Crystal & System & Functional & Remark & Result \\
\hline
reaction H$_2$O$_2$ + SiH(OSiH$_3$)$_3$ → Si(OOH)(OSiH$_3$)$_3$ + H$_2$ in aqueous solution & 1 M in pure H2O, no dissociation, no explicit solvent waters & ωB97M-V/C-PCM//B3LYP-D4 & checked against only a few measurements & Gibbs energy of reaction at 25 °C -69.6 kJ/mol \\
reaction CH$_3$C(O)OOH + GeH$_2$(GeH$_3$)$_2$ → CH$_3$COOH + GeH$_2$(GeH$_3$)(OGeH$_3$) in aqueous solution & 1 M in pure H2O, no dissociation, no explicit solvent waters & ωB97M-V/C-PCM//B3LYP-D4 & checked against only a few measurements & Gibbs energy of reaction at 25 °C -336.4 kJ/mol \\
aqueous reaction H2O + H10OSi5 (SMILES O[SiH]1[SiH2][SiH2][SiH2][SiH2]1) → SiH(OH)2(SiH2SiH2SiH2SiH3) & 1 M in pure H2O, no dissociation, no explicit solvent waters & DLPNO-CCSD(T)/CBS//B3LYP-D4 plus ωB97M-V/SMD solvation & checked against only a few measurements & Gibbs energy of reaction at 25 °C -82.4 kJ/mol \\
reaction HF + GeH(GeH$_3$)$_2$(SiH$_3$) → GeHF(GeH$_3$)(SiH$_3$) + GeH$_4$ in aqueous solution & 1 M in pure H2O, no dissociation, no explicit solvent waters & DLPNO-CCSD(T)/CBS//B3LYP-D4 plus ωB97M-V/SMD solvation & checked against only a few measurements; the continuum hydrates HF too weakly & Gibbs energy of reaction at 25 °C -2.2 kJ/mol \\
reaction Si(NH$_2$)$_3$(NHBH$_2$) + HF → BH$_2$(NH$_2$) + SiF(NH$_2$)$_3$ in aqueous solution & 1 M in pure H2O, no dissociation, no explicit solvent waters & PBE0-D3(BJ)/SMD//B3LYP-D4 & ωB97M-V favors borates' fluorination far too much, to judge by measurements; the continuum hydrates HF too weakly & Gibbs energy of reaction at 25 °C -99.4 kJ/mol \\
the aqueous reaction H2O + SiF(OH)2(OSiF3) → SiF3(OH) + SiF(OH)3 & undissociated molecules at 1 mol/L in pure water, no explicit solvent & LC-ωPBE-D3(BJ)/SMD//B3LYP-D4 & checked against only a few measurements & Gibbs energy of reaction at 25 °C -2.7 kJ/mol \\
reaction HF + Ge(OH)$_4$ → H$_2$O + GeF(OH)$_3$ in aqueous solution & 1 M in pure H2O, no dissociation, no explicit solvent waters & DLPNO-CCSD(T)/CBS//B3LYP-D4 plus ωB97M-V/SMD solvation & checked against only a few measurements; the continuum hydrates HF too weakly & Gibbs energy of reaction at 25 °C -18.6 kJ/mol \\
the aqueous reaction SiCl4 + H2O → HCl + SiCl3(OH) & undissociated molecules at 1 mol/L in pure water, no explicit solvent & ωB97M-V/C-PCM//B3LYP-D4 & checked against only a few measurements & Gibbs energy of reaction at 25 °C -31.6 kJ/mol \\
reaction H$_2$O$_2$ + GeHF$_3$ → H$_2$O + GeF$_3$(OH) in aqueous solution & 1 M in pure H2O, no dissociation, no explicit solvent waters & ωB97M-V/C-PCM//B3LYP-D4 & checked against only a few measurements & Gibbs energy of reaction at 25 °C -350.4 kJ/mol \\
aqueous reaction H3FO6Si4 (SMILES F[Si]12O[SiH]3O[SiH](O[SiH](O3)O1)O2) + H2O → H5FO7Si4 (SMILES O[SiH]1O[SiH]2O[SiH](O1)O[Si](O)(F)O2) & 1 M in pure H2O, no dissociation, no explicit solvent waters & DLPNO-CCSD(T)/CBS//B3LYP-D4 plus ωB97M-V/SMD solvation & checked against only a few measurements & Gibbs energy of reaction at 25 °C -62.3 kJ/mol \\
solution-phase process HF + [SiH$_2$(OH)(BH$_3$)]⁻ → SiH$_2$F(OH) + [BH$_4$]⁻ (solvent: water) & 1 M in pure H2O, no dissociation, no explicit solvent waters & r²SCAN-D4/SMD//B3LYP-D4 & ωB97M-V favors borates' fluorination far too much, to judge by measurements; the continuum hydrates HF too weakly; continuum solvation is poor at so high a charge & Gibbs energy of reaction at 25 °C -135.1 kJ/mol \\
the aqueous reaction HF + SiHF(GeH3)2 → SiHF2(GeH3) + GeH4 & undissociated molecules at 1 mol/L in pure water, no explicit solvent & r²SCAN-D4/SMD//B3LYP-D4 & checked against only a few measurements; the continuum hydrates HF too weakly & Gibbs energy of reaction at 25 °C -122.2 kJ/mol \\
reaction H$_2$O$_2$ + Si(OH)$_2$(GeH$_3$)$_2$ → H$_2$O + Si(OH)$_2$(GeH$_3$)(OGeH$_3$) in aqueous solution & 1 M in pure H2O, no dissociation, no explicit solvent waters & LC-ωPBE-D3(BJ)/SMD//B3LYP-D4 & checked against only a few measurements & Gibbs energy of reaction at 25 °C -463.4 kJ/mol \\
the aqueous reaction H3PO4 + Ta(O)(OH)2(OTa(O)(OH)2) → Ta(O)(OH)2(OP(O)(OH)2) + Ta(O)(OH)3 & undissociated molecules at 1 mol/L in pure water, no explicit solvent & r²SCAN-D4/SMD//B3LYP-D4 & checked against only a few measurements & Gibbs energy of reaction at 25 °C 3.5 kJ/mol \\
the aqueous reaction H2O + SiH(OH)(GeH3)2 → Si(OH)2(GeH3)2 + H2 & undissociated molecules at 1 mol/L in pure water, no explicit solvent & LC-ωPBE-D3(BJ)/SMD//B3LYP-D4 & checked against only a few measurements & Gibbs energy of reaction at 25 °C -71.8 kJ/mol \\
reaction HF + GeCl$_2$(OH)(OGeH$_3$) → GeH$_3$(OH) + GeFCl$_2$(OH) in aqueous solution & 1 M in pure H2O, no dissociation, no explicit solvent waters & PBE0-D3(BJ)/SMD//B3LYP-D4 & checked against only a few measurements; the continuum hydrates HF too weakly & Gibbs energy of reaction at 25 °C -8.7 kJ/mol \\
aqueous reaction HF + H12N4O2Si4 (SMILES O[Si]1(O)N[SiH2]N[SiH2]N[SiH2]N1) → SiF(OH)2(NHSiH2NHSiH2NHSiH2NH2) & 1 M in pure H2O, no dissociation, no explicit solvent waters & ωB97M-V/SMD//B3LYP-D4 & checked against only a few measurements; the continuum hydrates HF too weakly & Gibbs energy of reaction at 25 °C -56.0 kJ/mol; electronic energy of reaction -98.7 kJ/mol \\
the aqueous reaction H3PO4 + V(O)(OH)2(OV(O)(OH)2) → V(O)(OH)2(OP(O)(OH)2) + V(O)(OH)3 & undissociated molecules at 1 mol/L in pure water, no explicit solvent & r²SCAN-D4/SMD//B3LYP-D4 & checked against only a few measurements & Gibbs energy of reaction at 25 °C 9.0 kJ/mol \\
aqueous process yielding S(O)$_2$(OH)(OGe(OH)$_3$) + SiH$_3$(OH) from H$_2$SO$_4$ + Ge(OH)$_3$(OSiH$_3$) & 1 M in pure H2O, no dissociation, no explicit solvent waters & ωB97M-V/SMD//B3LYP-D4 & checked against only a few measurements & Gibbs energy of reaction at 25 °C 5.6 kJ/mol; electronic energy of reaction 1.0 kJ/mol \\
aqueous process yielding S(O)$_2$(OH)(OGa(OH)$_2$(H$_2$O)) + AsH$_3$ from H$_2$SO$_4$ + Ga(OH)$_2$(AsH$_2$)(H$_2$O) & 1 M in pure H2O, no dissociation, no explicit solvent waters & DLPNO-CCSD(T)/CBS//B3LYP-D4 plus ωB97M-V/SMD solvation & checked against only a few measurements & Gibbs energy of reaction at 25 °C -53.2 kJ/mol \\
the aqueous reaction H2O + H14Si9 (SMILES [SiH2]1[SiH]2[SiH2][SiH]3[SiH2][SiH]1[SiH2][SiH]3[SiH2]2) → H16OSi9 (SMILES O[SiH]1[SiH2][SiH]2[SiH2][SiH2][SiH2][SiH]([SiH2]1)[SiH2]2) & undissociated molecules at 1 mol/L in pure water, no explicit solvent & r²SCAN-D4/SMD//B3LYP-D4 & checked against only a few measurements & Gibbs energy of reaction at 25 °C -39.0 kJ/mol \\
reaction HBr + Te(GeH$_3$)(GeH$_2$OH) → TeH(GeH$_3$) + GeH$_2$Br(OH) in aqueous solution & 1 M in pure H2O, no dissociation, no explicit solvent waters & ωB97M-V/C-PCM//B3LYP-D4 & checked against only a few measurements & Gibbs energy of reaction at 25 °C -24.2 kJ/mol \\
reaction H$_2$O$_2$ + GeHF$_2$(SiH$_3$) → H$_2$O + GeF$_2$(OH)(SiH$_3$) in aqueous solution & 1 M in pure H2O, no dissociation, no explicit solvent waters & ωB97M-V/SMD//B3LYP-D4 & checked against only a few measurements & Gibbs energy of reaction at 25 °C -381.8 kJ/mol; electronic energy of reaction -397.8 kJ/mol \\
the aqueous reaction HCl + SiH2(SiH3)2 → SiH2Cl(SiH3) + SiH4 & undissociated molecules at 1 mol/L in pure water, no explicit solvent & ωB97M-V/C-PCM//B3LYP-D4 & checked against only a few measurements & Gibbs energy of reaction at 25 °C -81.5 kJ/mol \\
the aqueous reaction H2O + SiH3(GeH3) → H2 + GeH2(OH)(SiH3) & undissociated molecules at 1 mol/L in pure water, no explicit solvent & DLPNO-CCSD(T)/CBS//B3LYP-D4 plus ωB97M-V/SMD solvation & checked against only a few measurements & Gibbs energy of reaction at 25 °C 9.8 kJ/mol \\
aqueous reaction H3PO4 + [SiF3(OB(OH)3)]⁻ → SiF3(OP(O)(OH)2) + [B(OH)4]⁻ & 1 M in pure H2O, no dissociation, no explicit solvent waters & r²SCAN-D4/SMD//B3LYP-D4 & checked against only a few measurements & Gibbs energy of reaction at 25 °C 51.6 kJ/mol \\
the aqueous reaction CH3C(O)OOH + SiH(SiH3)2(SiH2OH) → CH3COOH + SiH(SiH3)2(OSiH2OH) & undissociated molecules at 1 mol/L in pure water, no explicit solvent & DLPNO-CCSD(T)/CBS//B3LYP-D4 plus ωB97M-V/SMD solvation & checked against only a few measurements & Gibbs energy of reaction at 25 °C -520.0 kJ/mol \\
reaction H$_2$O$_2$ + SiH(GeH$_3$)(SiH$_3$)$_2$ → H$_2$O + SiH(GeH$_3$)(SiH$_3$)(OSiH$_3$) in aqueous solution & 1 M in pure H2O, no dissociation, no explicit solvent waters & ωB97M-V/C-PCM//B3LYP-D4 & checked against only a few measurements & Gibbs energy of reaction at 25 °C -481.7 kJ/mol \\
reaction H$_2$O + B(OH)$_2$(NHSiH$_3$) → SiH$_3$(NH$_2$) + B(OH)$_3$ in aqueous solution & 1 M in pure H2O, no dissociation, no explicit solvent waters & ωB97M-V/C-PCM//B3LYP-D4 & checked against only a few measurements & Gibbs energy of reaction at 25 °C -29.8 kJ/mol \\
the aqueous reaction H2O + Si(OH)2(SiH3)2 → Si(OH)3(SiH3) + SiH4 & undissociated molecules at 1 mol/L in pure water, no explicit solvent & LC-ωPBE-D3(BJ)/SMD//B3LYP-D4 & checked against only a few measurements & Gibbs energy of reaction at 25 °C -113.1 kJ/mol \\
aqueous reaction HF + H3FO6Si4 (SMILES F[Si]12O[SiH]3O[SiH](O[SiH](O3)O1)O2) → H4F2O6Si4 (SMILES O[SiH]1O[SiH]2O[SiH](O1)O[Si](F)(F)O2) & 1 M in pure H2O, no dissociation, no explicit solvent waters & PBE0-D3(BJ)/SMD//B3LYP-D4 & checked against only a few measurements; the continuum hydrates HF too weakly & Gibbs energy of reaction at 25 °C -82.3 kJ/mol \\
reaction HF + SiHCl(SiH$_3$)$_2$ → HCl + SiHF(SiH$_3$)$_2$ in aqueous solution & 1 M in pure H2O, no dissociation, no explicit solvent waters & LC-ωPBE-D3(BJ)/SMD//B3LYP-D4 & checked against only a few measurements; the continuum hydrates HF too weakly & Gibbs energy of reaction at 25 °C -12.8 kJ/mol \\